{"formula": "MoCl4_ads + AlH3_ads → AlH3Cl_ads + MoCl3_ads over Mo(110)", "xc": "optB88-vdW//rev-vdW-DF2", "remark": "this method puts whole depositions too far uphill; a bond is so stretched that an adsorbate may be little more than its pieces", "reaction energy at infinite separation of the adsorbed species [eV]": 0.74}
{"formula": "the reaction CH3C(CH2)NH2* → CH3C(CH)NH2* + H* on Co(0001)", "xc": "RPBE//rev-vdW-DF2", "remark": "not checked against measurements", "reaction energy at infinite separation of the adsorbed species [eV]": -0.13}
{"formula": "dissociation of adsorbed MoOI into MoO* and I* on Si-terminated Mo3Si(110)", "xc": "rev-vdW-DF2", "remark": "this method puts whole depositions too far uphill", "reaction energy at infinite separation of the adsorbed species [eV]": 0.58}
{"formula": "borophosphosilicate glass with a 3:2:14 molar ratio of boron to phosphorus to silicon (model composition Si28B6P4O75)", "case": "reaction B-O + NH3 → B-NH2 + H-O of one molecule with one B-O bond, single site picked for low TS energy, d(B–O) = 1.38 Å, attacked B coordination 3 O, leaving O coordination 1 B + 1 P, ∠B–O–P = 140°", "xc": "PBE0-D3(BJ) on r2SCAN+rVV10 geometries", "remark": "the same calculation in r2SCAN+rVV10 missed its lab check on reaction energies; the glass is a bond-switching model; other bonds change too", "ΔE_rxn (vs. free molecule + empty glass, negative = favourable) [eV]": -0.08}
{"formula": "dissociation of adsorbed CHCHCHC into CCHCHC* and H* on Si-terminated NbSi2(10-12)", "xc": "r2SCAN+rVV10//rev-vdW-DF2", "remark": "not checked against measurements", "reaction energy at infinite separation of the adsorbed species [eV]": -0.05}
{"formula": "SiCl2CH3(a) → SiClCH3(a) + Cl(a) on CoSi(100)-Co/Si", "xc": "RPBE//rev-vdW-DF2", "remark": "not checked against measurements", "reaction energy at infinite separation of the adsorbed species [eV]": 0.17}
{"formula": "Re(0001) bearing 3.8 terrace Cl per nm²", "case": "etch step *ReCl3 + *Cl → ReCl4(g) (the Re is an adatom, and takes Cl from the terrace), lateral cell area of 1.05 nm²", "xc": "r2SCAN+rVV10", "remark": "not checked against measurements", "reaction energy to the adsorbed product in its lowest form found [eV]": 0.30}
{"formula": "the reaction CH3N(CH2)CH3* → CH3N(CH)CH3* + H* on Cu(111)", "xc": "r2SCAN+rVV10//rev-vdW-DF2", "remark": "not checked against measurements", "reaction energy at infinite separation of the adsorbed species [eV]": 0.35}